Computed values

| crystal | case | method | remark | Et − Ev (+2/0), a-In2O3 [eV] |
|---|---|---|---|---|
| interstitial O near the a-HfO2/a-In2O3 interface | 0.3 Å into the amorphous HfO2 from interface 2, bonded to 1 Hf + 2 O at charge +2, bonded to 3 Hf at charge -2 | HISS | one site in one model; the same calculation in HSE06 missed its lab check | 1.04 |